{"compound": "bond scission of adsorbed CH3CHCH that gives CH3CCH* and H* on molybdenum (110)", "method": "harmonic transition-state theory on optB88-vdW//rev-vdW-DF2", "remark": "the same calculation in rev-vdW-DF2 missed its lab check on barriers; no saddle, as the path falls straight to the products", "lg(k_rev/s⁻¹) at 300 °C, site-normalised, unit coverages": 2.5}
{"compound": "*RuO3(OH) → *RuO4 + *H on RuAl(100) (Al-terminated)", "method": "harmonic transition-state theory on r2SCAN+rVV10//rev-vdW-DF2", "remark": "the same calculation in rev-vdW-DF2 missed its lab check on barriers; the surface itself rearranges", "lg(k_rev/s⁻¹) at 300 °C, site-normalised, unit coverages": 5.1}
{"compound": "the reaction SiI3CH3* → SiI2CH3* + I* on Si-terminated NbSi2(10-12)", "method": "harmonic transition-state theory on rev-vdW-DF2", "remark": "this method missed its lab check on barriers", "lg(k_rev/s⁻¹) at 300 °C, site-normalised, unit coverages": -2.4, "base-10 logarithm of the reactive sticking coefficient at 300 °C": -0.4}
{"compound": "the reaction Ir(C2H5)Cl2* → IrCl2* + C2H5* on Ir(111)", "method": "harmonic transition-state theory on RPBE//rev-vdW-DF2", "remark": "a bond is so stretched that an adsorbate may be little more than its pieces; only an estimate, as no saddle converged", "lg(k_rev/s⁻¹) at 300 °C, site-normalised, unit coverages": 5.2}